Calculated properties

Ti2C [Pnma], (100) surface, 9.9 Å film by PBEsol => near-Fermi-level density of states (DOS, window half-width ≈ 0.2 eV) 0.913 states/eV per atom